{"compound": "Fe", "space_group": "Fm-3m", "method": "GGA-PBEsol", "remark": "doubtful", "compression modulus [GPa]": 320, "experimental value": "Fe (bcc, Im-3m): bulk modulus 168 GPa"}
{"compound": "tungsten molybdenum selenide (WMoSe4)", "space_group": "P-6m2", "method": "rev-vdW-DF2", "average volume per atom [Å^3/atom]": 21}